Calculated properties

Compound, Symmetry, System, Theory, Remark, Result
trigonal TiP₂O₆F₂, P3̄m1, "ultrathin sheet, 2-layer-thick film", rVV10, -, CBM depth below vacuum 5.7 eV
cubic CsVCl₆(1 1 0), F4̄3m, 7.1 Å thick, hybrid DFT (HSE06), -, valence band maximum below the vacuum level 8.0 eV
trigonal Mg₂Pd₃Sn(101̄0), P3̄m1, 3.9 Å thick, hybrid DFT (HSE06), -, work function φ 3.5 eV
tetragonal Ti₃CuZn₂(1 1 0), P4/mmm, 5.9 Å thick, PET-OMat-S (machine-learned potential), -, surface formation energy 1.6 J m⁻²
monoclinic Ta₂Pd₄AgHg₂, C2/m, -, DFT (r2SCAN), doubtful: it includes the strain energy of another functional's geometry, Ta₂Pd₄Hg₃–Ta₂Pd₄Ag₃ mixing energy (C2/m endmembers as reference) 3.235 meV per atom
potassium manganese fluoride, -, "(100) thin film, thickness ≈ 9 Å, Br substituted for the outermost F", PBEsol+DMFT, -, long-time d-shell moment in the paramagnet (maximum over sites) 4.913 μ_B; largest instantaneous d-shell magnetic moment 4.921 μ_B
Ba4N2HBr, R-3m, "(11-20) surface, 10.0 Å film", hybrid DFT (HSE06), -, valence band maximum below the vacuum level 2.7 eV
tetragonal Nb₆WRh, I4/mmm, -, DFT (r2SCAN), -, a-axis length 4.583 Å; c-axis lattice parameter 13.07 Å
triclinic ordered PbSnS₁.₅Te₀.₅, P1̄, -, PET-OMAD-S (machine-learned potential), -, formation energy from the elements -0.4 eV/atom
trigonal Ge₂Si₅C₅, P3m1, -, DFT (r2SCAN), -, a-axis length 3.191 Å; c-axis lattice parameter 16.66 Å
tetragonal Zr₂Ir₃PtSi₄, P4̄m2, "neutral Ir-on-Zr antisite (Ir_Zr), 40 atoms per supercell", mBEEF, -, N(E) within ~0.4 eV of EF 0.396 states/eV per atom
triclinic Sc₆C₂PSe₃, P1̄, "neutral vacant C site (Vac_C), 36 atoms per supercell", DFT (r2SCAN), -, mean outward displacement of first-shell atoms from the defect site 0.207 Å; max. displacement of host atoms 0.323 Å
monoclinic Sc₂CuSe, P2₁/m, "substitutional N on the Se site (N_Se), 1 out of 8", HSEsol, -, N(E) within ~0.4 eV of EF 0.467 states/eV per atom
tetragonal LaYO₂Te, I4mm, "substitutional Sb on the Te site (Sb_Te), 1 out of 5", DFT (LDA), "doubtful: differences from other cells or methods may come from unequal k-meshes, smearings or other settings", largest local spin magnetic moment μ_spin 0.000 μ_B
monoclinic Sr₂In₂Al(1 0 0), C2/m, 10.4 Å thick, DFT (PBEsol), -, work function φ 3.1 eV
Na2In2SiS6, Cc, "I substituting for S (site 1 of 6), 1 in 24", hybrid DFT (HSE06), -, a-axis length 12.14 Å; unit-cell edge length b 8.042 Å; c-axis lattice parameter 12.58 Å; mean distance between the dopant and its 4 nearest neighbours 3.047 Å; relative change in volume per atom 3.519 %
monoclinic Y₂IrGe(1 0 0), P2₁/m, 10.7 Å thick, DFT (PBEsol), -, surface formation energy 1.2 J m⁻²
triclinic scandium thiophosphate, P1̄, -, rev-vdW-DF2, -, volume 22 A^3/atom
tetragonal BaPdSn₃, I4mm, "neutral vacant Sn site (Vac_Sn) (8-fold site), 25-atom supercell, referenced to the pure elements", DFT (r2SCAN), -, formation enthalpy 1.4 eV
tetragonal YAu₂Ga₂(1 0 0), I4/mmm, 6.0 Å thick, PET-MAD-S 1.6 (machine-learned potential), -, surface formation energy 1.2 J m⁻²
tetragonal Rb₂SiH₅F(1 0 0), I4mm, 5.7 Å thick, DFT (PBEsol), -, CBM depth below vacuum 1.6 eV
orthorhombic AgCu₆(1 1 0), Immm, 10.5 Å thick, PET-OMAD-S (machine-learned potential), -, surface formation energy 1.5 J m⁻²
TiFePt2, I4/mmm, -, DFT (PBEsol), -, C12 200.2 GPa; C13 163.1 GPa; C33 373.1 GPa; C44 141.6 GPa; largest local spin magnetic moment μ_spin 2.584 μ_B; isotropic Poisson ratio (VRH) 0.277
Ca2PdIn, P4/mmm, "neutral Ca vacancy, 32-atom cell", vdW-DF3-opt2, -, N(E) within ~0.4 eV of EF 0.498 states/eV per atom